We ran r²SCAN on Ti2ON [P4/mmm] and found that its shear modulus G is 146 GPa and its Young's modulus E is 367 GPa. When InGa2Te3 [C2/m] is calculated with LDA, the shear modulus G is 15 GPa and the Young's modulus E is 38 GPa. When Sr3Pd3Cd [Cmcm] is calculated with r²SCAN, the shear modulus G is 20 GPa and the Young's modulus E is 54 GPa. We ran GGA-PBEsol on YHf2Ru3 [P4/mmm] and found that its shear modulus G is 84 GPa and its Young's modulus E is 217 GPa. When Ag2GeTe2Se [Imm2] is calculated with r2SCAN+rVV10, the shear modulus G is 12 GPa and the Young's modulus E is 33 GPa. We ran r²SCAN on Cu2Al2SeS3 [C2] and found that its shear modulus G is 37 GPa and its Young's modulus E is 96 GPa. We ran r2SCAN+rVV10 on Ca5Al2Bi6 [Pbam] and found that its shear modulus G is 23 GPa and its Young's modulus E is 58 GPa. When AgAsSe [Pnma] is calculated with r²SCAN, the shear modulus G is 11 GPa and the Young's modulus E is 30 GPa.